Simulation summary

WMo2S2Se4, neutral W-on-Se antisite (next to 1 Mo and 2 W) in a sheet, 27-atom cell by PBE (remark: doubtful) -> work function 4.10 eV
VS2 (P-3m1), 2D form, 1 layer by PBE+D3(BJ) -> work function 5.44 eV